Simulation summary

[r2SCAN meta-GGA] Y2Ir2Si (C2/m, No. 12): density = 9.93 g/cc, decomposition energy (negative if stable) = 103 meV per atom, cohesion energy = 6.38 eV atom⁻¹, Fermi-level density of states = 0.55 per eV per atom
[r2SCAN+U] double perovskite Ca2MnReO6: density = 5.83 g/cc, decomposition energy (negative if stable) = -22 meV per atom, Fermi-level density of states = 0.06 per eV per atom
[r2SCAN meta-GGA] ScIrGe (Pnma): density = 10.30 g/cc, decomposition energy (negative if stable) = -68 meV per atom, cohesion energy = 6.05 eV atom⁻¹, Fermi-level density of states = 0.24 per eV per atom
[r2SCAN meta-GGA] MoAs (P-6m2, No. 187): density = 8.79 g/cc, decomposition energy (negative if stable) = 38 meV per atom, cohesion energy = 4.52 eV atom⁻¹, Fermi-level density of states = 0.42 per eV per atom
[r2SCAN meta-GGA] CaAgSi2 (Cmcm, No. 63): density = 4.28 g/cc, decomposition energy (negative if stable) = 131 meV per atom, cohesion energy = 3.83 eV atom⁻¹, Fermi-level density of states = 0.30 per eV per atom
[r2SCAN meta-GGA] Ta2BS (P63/mmc): density = 11.98 g/cc, decomposition energy (negative if stable) = 20 meV per atom, cohesion energy = 7.21 eV atom⁻¹, Fermi-level density of states = 0.28 per eV per atom
[r2SCAN meta-GGA] Tc5Si (C2/m, No. 12): density = 10.43 g/cc, decomposition energy (negative if stable) = 38 meV per atom, Fermi-level density of states = 0.81 per eV per atom
[r2SCAN meta-GGA] Tl2Se3 (C2/c, No. 15): density = 7.43 g/cc, decomposition energy (negative if stable) = 39 meV per atom, cohesion energy = 2.61 eV atom⁻¹